DFT results

Task: estimate the r2SCAN result for Ti3AlC2 (P63/mmc) (at 600 K) (remark: metallic, and in good metals electrons carry most of the heat; by r2SCAN, their part is 43 W/(m K) at 300 K; the lattice part leaves out scattering by electrons, so may be too high).
Answer: lattice contribution to the thermal conductivity 15 W/m·K, monoisotopic lattice thermal conductivity 16 W/m·K, κph with boundary scattering for 100 nm grains 12 W/m·K, lattice component of thermal diffusivity 5.1 mm²/s, isochoric heat capacity per unit volume 3.01 MJ/(m³ K) and Cv-weighted anharmonic phonon linewidth as % of frequency 1.1